## AgCaAsO$_4$ [Cmcm]
r2SCANh results
net magnetic moment μ: 0.00 μB/atom

## Hf$_3$Te$_4$ [C2/m]
r2SCAN+rVV10 results
net magnetic moment μ: 0.00 μB/atom